Simulation summary

ωB97M-V/SMD//B3LYP-D4 predicts that the aqueous peroxyacetic-acid/HF oxidation of the Si-Ge bond in SiH<sub>2</sub>(OH)-GeH<sub>3</sub> (a SiGe cluster model) (3 further explicit waters, etchant at 1 mol/L, its parts already together, an alternative to the lowest path found, multistep oxidation) (remark: this method missed its lab check; ωB97M-V's barriers for Ge and SiGe are far above those from measured etch rates) has a Gibbs energy barrier at 25 °C (largest rise from the reactants or any minimum reached first) of 94.5 kJ/mol.